Computed values

Q: What does DFT-PBEsol give for Pb_In (site 1 of 2) in Sc2In3AlN6 (scandium indium aluminum nitride) in P2/m (1/6 substitution)?
A: The substitution energy is 2.07 eV.